CaCoGa4 [P21/m]
functional: r2SCAN
density of states within about 0.4 eV of the Fermi level: 0.497 states/eV per atom

RuRhCoAl$_3$ [P4mm, #99], Ga$_{\mathrm{Al}}$ (next to 4 Rh and 4 Ru), site fraction 1/12
functional: PBEsol
density of states within about 0.4 eV of the Fermi level: 0.431 states/eV per atom

CrNbCN [R3m, #160], Mo$_{\mathrm{Nb}}$, site fraction 1/7
functional: BEEF-vdW
density of states within about 0.4 eV of the Fermi level: 0.356 states/eV per atom
spin polarisation near the Fermi level: -3.94 %
net spin moment of the cell: 13.12 μB
largest spin moment on one atom: 2.235 μB

yttrium disilicide (YSi$_2$) [P6/mmm, #191], Re$_{\mathrm{Y}}$, Re doping level: 25%
functional: r2SCAN
density of states within about 0.4 eV of the Fermi level: 0.385 states/eV per atom

Zr$_3$Ta$_3$NiGe$_2$ [P$\bar{6}$2m, #189]
functional: OFR2
density of states within about 0.4 eV of the Fermi level: 0.605 states/eV per atom

Hf3NbAl2C2 [P3m1], neutral C-on-Al antisite (next to 6 Al and 6 Hf), 32-atom cell
functional: r2SCAN
density of states within about 0.4 eV of the Fermi level: 0.337 states/eV per atom

SrZn$_5$ [P6/mmm, #191], Cu$_{\mathrm{Zn}}$ (6-fold site), site fraction 1/30
functional: HSEsol
density of states within about 0.4 eV of the Fermi level: 0.337 states/eV per atom

Zr$_7$C$_3$N$_4$ [Cm, #8], F$_{\mathrm{N}}$ (site 2 of 4), site fraction 1/12
functional: N12
density of states within about 0.4 eV of the Fermi level: 0.259 states/eV per atom

SrPdAgSi$_2$ [I$\bar{4}$m2, #119]
functional: HSE06
density of states within about 0.4 eV of the Fermi level: 0.341 states/eV per atom

Ba3InO [R-3m]
functional: HSEsol
density of states within about 0.4 eV of the Fermi level: 0.690 states/eV per atom

Ca$_8$BiSb$_5$ [I$\bar{4}$, #82], neutral Bi$_{\mathrm{Ca}}$ (site 2 of 2), 28 atoms per supercell
functional: MS-PBEl
density of states within about 0.4 eV of the Fermi level: 0.537 states/eV per atom

TiTa6W [Pm-3]
functional: rev-vdW-DF2
density of states within about 0.4 eV of the Fermi level: 1.038 states/eV per atom

HfTa$_4$Nb$_2$C$_7$ [C2/m, #12]
functional: r²SCAN+D3(BJ)-ATM
density of states within about 0.4 eV of the Fermi level: 0.294 states/eV per atom

antiperovskite Sc3InN [Pm-3m], Ge substituting for In, 1 in 7
functional: HSE06
density of states within about 0.4 eV of the Fermi level: 0.402 states/eV per atom

Mg$_6$CuGaO$_8$ [P4/mmm, #123], neutral Ga$_{\mathrm{Mg}}$ (site 2 of 3), 32 atoms per supercell
functional: SG4
density of states within about 0.4 eV of the Fermi level: 0.082 states/eV per atom

Sc$_{12}$ZnIn$_3$ [P4/mmm, #123], Pb$_{\mathrm{In}}$ (site 2 of 2), site fraction 1/6
functional: r²SCAN+rVV10
density of states within about 0.4 eV of the Fermi level: 1.389 states/eV per atom